First-principles data

r2SCAN predicts that cubic NdMn<sub>3</sub>V<sub>4</sub>O<sub>12</sub> (#204) has a formation enthalpy of -2.63 eV per atom.
the study of adsorption in HSE06 (starting from r2SCAN+rVV10's structures) predicts that the (01-1) surface of Ge3Se4 (P-1) (slab: large) has an E<sub>ads</sub> of CO (HSE06) of -0.03 eV.
derived from a search for surface states (r2SCAN) predicts that Ba3Ca2Si2N6 (C2/c) has a surface-to-bulk band gap ratio (semilocal DFT) of 50 %.
r2SCAN predicts that HfFe31Pd32 (I4/mmm) has a largest local moment of 3.30 Bohr magnetons, a μ<sub>0M</sub> of 1.42 T, an absolute spin polarisation at the Fermi level of 57 % and a lowest energy among non-FM spin configurations, referenced to FM of 22 meV per magnetic atom.
r2SCAN gives orthorhombic Hf<sub>2</sub>ZrSnN (#63) an elastic shear modulus of 62 GPa and an elastic modulus of 165 GPa.
r2SCAN, against HSE06's band edges gives a Sc substitutional on Zr in orthorhombic zirconium(IV) nitride a donor ionization energy of 1.89 eV, a distance of the deepest charge transition level from the closer band edge of 0.10 eV and an E<sub>A</sub> − E<sub>V</sub> of the dopant of 0.10 eV.
r2SCAN+rVV10 gives hexagonal NaHg<sub>2</sub>O<sub>2</sub>I(0001) (#180) an electron affinity (semilocal DFT) of 3.62 eV and an E<sub>vac</sub> − E<sub>VBM</sub> (semilocal DFT) of 5.46 eV.
r2SCAN+rVV10 predicts that KNa2 (Fd-3m) has a magnetization M of 0.00 μB per atom.
r2SCAN predicts that BiTiNbO6 (Pna21) has a density of 6.68 g/cm^3, an energy relative to the most stable decomposition products of 12 meV per atom and an atomization energy per atom of 6.02 eV per atom.
HSE06 predicts that Mg2Al2Te2Se3 (P-3m1) has a theoretical smallest direct band-gap energy E<sub>g</sub>,dir of 2.97 eV and a bandgap calculated with spin–orbit coupling (SOC) of 2.41 eV.
r2SCAN predicts that monoclinic NpTaO<sub>4</sub> (#13) has a bulk modulus B of 150 GPa.
r2SCAN predicts that Hf8Ti15OsO48 (P1) has an atomic volume of 11.5 Å³ per atom.